{"compound": "BiTlF4", "space_group": "Immm, no. 71", "method": "r2SCAN+rVV10", "E_f [eV/atom]": -2.41}
{"compound": "hexagonal BiPO4", "space_group": "P3121", "method": "DD-r2SCANH with spin-orbit coupling", "calculated energy band gap [eV]": 6.34, "measured": "BiPO4 (phase not stated): band gap 4.2 eV (approximate value)"}
{"compound": "Ti4La4SrO15", "space_group": "P321, no. 150", "method": "DFT (r2SCAN)", "E_f [eV/atom]": -3.59}
{"compound": "Bi2Pt2Ba", "space_group": "P21/m, no. 11", "method": "r2SCAN+rVV10", "V/N [Å³/atom]": 26.0}